First-principles data

We ran r2SCAN+rVV10 on a vacuum-separated HfO2 (010) slab containing 6 cation planes and constructed from the antipolar orthorhombic structure (space group Pbca) (H2O adsorbed on both surfaces at 2 per 50 Å² each, indexed to lattice parameters 10.0, 5.2 and 5.0 Å) (remark: not checked against measurements) and found that its mean cation Bader charge in cation layer 1 (counted from the surface, mean of both faces) is 2.65 e, its mean cation Bader charge in cation layer 2 (counted from the surface, mean of both faces) is 2.66 e and its mean cation Bader charge in cation layer 3 (counted from the surface, mean of both faces) is 2.66 e.
When the band of the antisymmetric deformation of CH3 bonded to Si (6 modes per cell) at the reacting site after the step N-H* + SiMe3Cl → N-SiMe3* + HCl on β-Si3N4(0001) with 6.0 NH2 and 6.0 NH per nm² (1.5 nm² cell) is calculated with rev-vdW-DF2 (remark: such values missed their lab check in r2SCAN+rVV10; the product may have lower forms), the harmonic wavenumber (intensity-weighted mean) is 1411 cm-1.
We ran r2SCAN + Boltzmann transport on Pmmn Cu3Al(100) under a thin melt-quenched Al2O3 layer (layer of 49 atoms per nm², mean of 2 samples, 92 Å² surface cell, with the a axis shorter than b) (remark: this method missed its lab check on pure metals; a learned potential made the layer) and found that its diffuseness 1 - p of electron scattering (share of drift momentum lost, 0 if specular) is 0.700, its added resistivity times thickness per surface of a thick film (averaged over current directions) is 11.72 μΩ cm nm, its added resistivity times thickness per surface of a thick film (current along [001]) is 10.77 μΩ cm nm and its added resistivity times thickness per surface of a thick film (current along [010]) is 12.66 μΩ cm nm.
We ran PBE0-D3(BJ)//ωB97X-D3(BJ) on an intermediate of the gas-phase silylation WH2Cp2 + SiH4 → WH2(SiH3)Cp + CpH (singlet, whose only reacting bonds are the old W-C and the new W-Si) (remark: not checked against measurements; strong spin-orbit coupling is left out) and found that its enthalpy at 298 K relative to the separated reactants is 79.4 kJ/mol.
When an Ca atom inserted into amorphous SiO2 (q = +1 e, Fermi level in mid-gap, arithmetic mean over the global-minimum sites of the cells) is calculated with PBEsol on r2SCAN geometries (remark: not checked against measurements; a learned potential made the glass), the solution energy (against bulk Ca) is -0.79 eV and the solution energy (against a free Ca atom) is -2.90 eV.
When molybdenum interstitial migration in TaC [Fm-3m] is calculated with r2SCAN, the Bader charge of Mo (at the transition state) is 0.69 e, the magnetic moment of Mo (at the transition state) is 0.0 μB, the relaxation volume (at the transition state) is 26.7 Å³, the shortest Mo-C distance (at the transition state) is 1.89 Å and the shortest Mo-Ta distance (at the transition state) is 2.31 Å.
When an In atom (bonded to 5 O; to 6 O without the defect; 2.50 Å from the defect) at an O vacancy (charge 0; the missing O was bonded to 2 In, 1 Ga and 1 Zn; nearest metals Ga at 1.4 Å, Zn at 1.6 Å, In at 2.5 Å, In at 2.9 Å and Ga at 3.1 Å) in amorphous InGaZnO4 of low density (5.53 g/cm³) is calculated with r2SCAN (remark: such values missed their lab check, which had only other elements; a learned potential made the glass), the quadrupole coupling C_Q of ¹¹⁵In is 155 MHz and the field-gradient asymmetry η is 0.39.
When an intermediate along the RhCl(CO)2 + SiH2Cl2 → Rh(SiHCl2)(CO)2 + HCl silylation pathway in the gas phase (spin singlet, Rh-Cl retained and Rh-Si formed, other reacting bonds absent) is calculated with ωB97X-D3(BJ), the entropy at 298 K and 1 bar relative to the separated reactants is -167.4 J/(mol K), the Rh-H distance (additional bond between the two reactants) is 1.57 Å, the Rh-H Mayer bond order (additional bond between the two reactants) is 0.75 and the total Hirshfeld charge on the first reactant's atoms is 0.11 e.